Computed values

Ca3Co(CN)3 [P63/m] | the study of doping limits (r2SCAN, against HSE06's band edges) | upper limit of the Fermi level under n-type doping, measured down from the CBM 0.204 eV | VBM-referenced Fermi energy at the hole-doping limit 0.85 eV
(1 0 -1)-oriented RbSbF5 surface [No. 1] | r2SCAN+rVV10 | surface energy σ 0.2 J/m^2